A Zn atom (bonded to 4 O at 1.92 to 1.98 Å) in low-density amorphous InGaZnO4 (5.53 g/cm³) (defect-free, quenched sample 4) was studied in DFT (r2SCAN) (remark: such values missed their lab check; a learned potential made the glass), where its QCC C_Q for Zn-67 equals 16.4 MHz and its EFG tensor asymmetry equals 0.75.
Within HSE06 on r²SCAN geometries, a Zn atom (with a share of the trapped electrons; neighbours O at 2.00, 2.00 and 2.18 Å; nearest metal Zn at 2.41 Å; 2.6 Å from the defect) at interstitial H (charge -1; as a hydroxyl; nearest metals Zn at 2.5 Å, Zn at 2.5 Å, Zn at 2.6 Å, Zn at 2.6 Å and Zn at 3.1 Å) in amorphous gallium-zinc oxide (1:5 Ga:Zn) (remark: such values missed their lab check; a learned potential made the glass; metals trap two of the electrons, and in HSE06 such forms are almost never as stable as charge +1; includes a lasting rearrangement of the glass) is found to have a QCC C_Q for Zn-67 of 20.3 MHz and an EFG tensor asymmetry of 0.40.
A Zn atom (bonded to 5 O at 1.98 to 2.43 Å) in amorphous oxide with a metal composition of In:Ga:Zn = 5:1:6 (defect-free, quenched sample 2) was studied in HSE06 on r²SCAN geometries (remark: such values missed their lab check; a learned potential made the glass), where its QCC C_Q for Zn-67 equals -16.5 MHz.
A Zn atom (bonded to 4 O; to 5 O without the defect; 2.31 Å from the defect) at an O vacancy (charge 0; the missing O was bonded to 2 Ga and 1 Zn; nearest metals Ga at 1.3 Å, Ga at 1.7 Å, Zn at 2.3 Å, Ga at 3.1 Å and Zn at 3.1 Å) in amorphous oxide with a metal composition of In:Ga:Zn = 1:3:6 was studied in HSE06 on r²SCAN geometries (remark: such values missed their lab check; a learned potential made the glass), where its QCC C_Q for Zn-67 equals 23.1 MHz.
Within LAK on r²SCAN geometries, a Zn atom (bonded to 4 O; 2.34 Å from the defect) at interstitial H (charge +1; as a hydroxyl; nearest metals Zn at 2.3 Å, Zn at 2.4 Å, Zn at 2.4 Å, Zn at 2.5 Å and Zn at 2.9 Å) in amorphous indium-zinc oxide (1:5 In:Zn) (remark: such values missed their lab check; a learned potential made the glass; includes a lasting rearrangement of the glass) is found to have a QCC C_Q for Zn-67 of 21.6 MHz.
A Zn atom (bonded to 3 O; to 4 O without the defect; 3.68 Å from the defect) at interstitial H (charge -1; as a hydroxyl; nearest metals Zn at 2.4 Å, In at 2.5 Å, Zn at 2.6 Å, In at 2.6 Å and Zn at 2.8 Å) in amorphous indium-zinc oxide (1:3 In:Zn) was studied in LAK on r²SCAN geometries (remark: such values missed their lab check; a learned potential made the glass; metals trap two of the electrons, and in HSE06 such forms are almost never as stable as charge +1; includes a lasting rearrangement of the glass), where its QCC C_Q for Zn-67 equals 10.1 MHz.
Within HSE06 on r²SCAN geometries, a Zn atom (bonded to 4 O at 1.90 to 2.12 Å) in amorphous oxide with a metal composition of In:Ga:Zn = 1:1:2 (defect-free, quenched sample 3) (remark: such values missed their lab check; a learned potential made the glass) is found to have a QCC C_Q for Zn-67 of -25.1 MHz.
A Zn atom (bonded to 5 O; 3.22 Å from the defect) at an O vacancy holding one H (charge -1; as H on metal; the missing O was bonded to 2 Ga and 1 Zn; nearest metals Ga at 1.8 Å, Zn at 1.9 Å, Ga at 2.7 Å, Ga at 3.1 Å and Ga at 3.4 Å) in amorphous oxide with a metal composition of In:Ga:Zn = 1:1:4 was studied in LAK on r²SCAN geometries (remark: such values missed their lab check; a learned potential made the glass; it may ionize in a larger cell; metals trap two of the electrons, and in HSE06 such forms are almost never as stable as charge +1), where its QCC C_Q for Zn-67 equals 7.7 MHz.